Computed values

monoclinic W3CrO12 in Cm, under biaxial strain of +3% in the (001) plane
functional: MACE-MPA-0 (machine-learned potential)
energy difference ΔE with respect to the unstrained lattice: 17.17 meV/atom
mean in-plane normal stress in the tension-positive convention: 5.463 GPa

orthorhombic Ga2SeTe2 in Imm2, under uniaxial strain of +0.75% in the [100] direction
functional: PBEsol
energy difference ΔE with respect to the unstrained lattice: 0.281 meV/atom
uniaxial stress (+ tensile, − compressive): 0.470 GPa

tetragonal NbRh2Zn in I4/mmm, +3.6% shear, axes [001] and [110]
functional: PET-OMat-S (machine-learned potential)
energy difference ΔE with respect to the unstrained lattice: 5.642 meV/atom
shear stress component: 3.357 GPa

orthorhombic MgZn5S6 in C222, -3% strain along the [001] axis, no transverse cell relaxation
functional: PET-OMAD-S+D3(BJ) (machine-learned potential)
energy difference ΔE with respect to the unstrained lattice: 5.461 meV/atom
uniaxial stress (+ tensile, − compressive): -3.095 GPa

famatinite Cu3SbS4 in I-42m, +1.6% strain along the [110] axis, no transverse cell relaxation
functional: PET-MAD-S 1.6 (machine-learned potential)
energy difference ΔE with respect to the unstrained lattice: 1.899 meV/atom
uniaxial stress (+ tensile, − compressive): 1.928 GPa

monoclinic Ag7Zn3 in C2/m, under biaxial strain of -1% in the (001) plane
functional: PET-OMAD-S (machine-learned potential)
energy difference ΔE with respect to the unstrained lattice: 1.036 meV/atom
mean in-plane normal stress in the tension-positive convention: -0.965 GPa

monoclinic Ca4GeTe2S3 in C2, under uniaxial strain of -0.8% in the [100] direction
functional: r²SCAN
energy difference ΔE with respect to the unstrained lattice: 0.489 meV/atom
uniaxial stress (+ tensile, − compressive): -0.644 GPa

MgZn2Cl6 in C2/m, -2.25% biaxial strain in the (001) plane, other dimensions held
functional: rVV10
energy difference ΔE with respect to the unstrained lattice: 5.549 meV/atom
mean in-plane normal stress in the tension-positive convention: -1.921 GPa